Simulation summary

crystal	symmetry	system	functional	remark	result
LiBaB3S6	Cc	hole carriers	HSE06 + SOC	-	maximum power factor divided by relaxation time at room temperature 8.6 ×10¹⁰ W/(m K² s); maximum power factor divided by relaxation time at 600 K 11 ×10¹⁰ W/(m K² s); maximum power factor divided by relaxation time at 900 K 11 ×10¹⁰ W/(m K² s)
MnAlCr4S8	F-43m	-	r2SCAN	-	average volume per atom 18.1 Å³ per atom
Mg2NiTa2O8	C2/c	for T = 600 K	r²SCAN+U	-	phonon frequency at 50% of cumulative κ_lat (grain size 100 nm) 70 cm^-1; phonon frequency at 90% of cumulative κ_lat (grain size 100 nm) 395 cm^-1
CuCdGaS3	Cm	-	r2SCAN	-	static dielectric constant 10.3
BaGa4O7	P63/m	for T = 300 K	r2SCAN	-	κL along a in a single 100 nm grain 3.7 W/m·K; b-axis lattice thermal conductivity of a single 100 nm grain 3.7 W/m·K; lattice thermal conductivity κL of an individual 100 nm crystallite along the c axis 3.2 W/m·K
ErFe4B	P6/mmm	-	PBEsol	-	minority-spin electron-phonon coupling constant λ 0.67; minority-spin transport electron-phonon coupling constant 0.69
CoMnO4	Pmc21	-	r²SCAN+U+rVV10 and HSE06	-	highest polar longitudinal optical phonon frequency 724 cm^-1
Cu2CdGeS4	I-42m	-	r2SCAN	-	distance between the nearest germanium and sulfur atoms 2.25 Å; distance between the nearest copper and sulfur atoms 2.30 Å; distance between the nearest cadmium and sulfur atoms 2.54 Å
Ba3SbBO3	P63/mmc	for T = 300 K	r²SCAN+rVV10	-	phonon frequency at 50% of cumulative κ_lat (grain size 100 nm) 54 cm^-1; phonon frequency at 90% of cumulative κ_lat (grain size 100 nm) 201 cm^-1
orthorhombic CuS	Cmcm	-	r2SCAN	-	maximum phonon frequency 450 cm^-1; average phonon wavenumber 201 cm^-1; equivalent Debye temperature for the first phonon frequency moment 385 K; max. phononic bandgap width 40 cm^-1; phonon zero-point energy EZP 37.4 meV atom⁻¹; mass-specific isochoric heat capacity at 298 K 0.473 kJ/(kg K)
Y2NiRhO6	P21/c	for T = 300 K	r²SCAN+U	-	κL along a in a single 100 nm grain 3.8 W/m·K; b-axis lattice thermal conductivity of a single 100 nm grain 4.0 W/m·K; lattice thermal conductivity κL of an individual 100 nm crystallite along the c axis 3.6 W/m·K
KSmTe2	R-3m	holes	HSE06	-	Seebeck coefficient at 600 K and a carrier concentration of 1e+18 cm⁻³ 590 μV/K; Seebeck coefficient at 600 K and a carrier concentration of 1e+19 cm⁻³ 392 μV/K; Seebeck coefficient at 600 K and a carrier concentration of 1e+20 cm⁻³ 204 μV/K; Seebeck coefficient at 600 K and a carrier concentration of 1e+21 cm⁻³ 60 μV/K
LiYSiO4	Pnma	-	r2SCAN	has imaginary modes; without LO-TO splitting	highest-frequency Γ mode without LO–TO splitting 1040 cm^-1
nickel carbodiimide	P63/mmc	-	r2SCAN	-	vibrational free energy at 50 K 106 meV atom⁻¹; vibrational free energy at 100 K 105 meV atom⁻¹; vibrational free energy at 200 K 98 meV atom⁻¹; vibrational free energy at 298 K 85 meV atom⁻¹; vibrational free energy at 600 K 15 meV atom⁻¹; vibrational free energy at 1000 K -128 meV atom⁻¹
V6O7F5	P1	-	r²SCAN+U and HSE06	signs depend on the cell's orientation	piezoelectric stress coefficient e11 0.11 C/m²; piezoelectric stress coefficient e12 -0.17 C/m²; piezoelectric stress coefficient e13 0.05 C/m²; piezoelectric stress coefficient e14 0.04 C/m²; piezoelectric stress coefficient e15 -0.27 C/m²; piezoelectric stress coefficient e16 -0.25 C/m²
Bi3O4Cl	C2/c	electron transport	HSE06 + SOC	-	Seebeck coefficient at 900 K and a carrier concentration of 1e+18 cm⁻³ -610 μV/K; Seebeck coefficient at 900 K and a carrier concentration of 1e+19 cm⁻³ -413 μV/K; Seebeck coefficient at 900 K and a carrier concentration of 1e+20 cm⁻³ -226 μV/K; Seebeck coefficient at 900 K and a carrier concentration of 1e+21 cm⁻³ -87 μV/K